Compound; Symmetry; Theory; Bulk modulus B [GPa]
Y2TeS2; Immm; r2SCAN+rVV10; 52
Ca16GeV15O48; P-1; r2SCAN+U; 191
Pb16Ti15MoO48; Fmm2; r2SCAN; 73
Pd4H3; R-3m; r2SCAN+rVV10; 173
SrAg6Si2; P4/mmm; r2SCAN; 86
Zr3SnO8; P1; r2SCAN; 201
Sc5HfN4; C2/m; PBEsol; 153
GaGeS3; P-31m; r2SCAN+rVV10; 39
Ni2HfSi; P63/mmc; r2SCAN; 197
Y2GeS; I41/amd; r2SCAN; 79
Ti4CN3; R-3m; PBEsol; 293
Na2Mo2O7; P-1; r2SCAN; 50
InAlTe3; Cc; r2SCAN; 23
Sc3AsTe2; C2/m; PBEsol; 75
Er4BTe3; Cmmm; r2SCAN+rVV10; 72
InRh2S4; Fd-3m; r2SCAN; 83
Sm2Ge2O7; C2/m; r2SCAN; 122
SrBi3; Pm-3m; PBEsol; 48
Ca16Cr15WO48; P-1; r2SCAN+U; 191
Sc2CSb; P63/mmc; r2SCAN; 106
Zr3Al2; P42/mnm; r2SCAN; 111
LaNi2Cu2Al; Cmmm; r2SCAN; 117
Ti8ON7; Fm-3m; r2SCAN+rVV10; 289
Ag2VO2(AsO4); P-1; r2SCAN; 63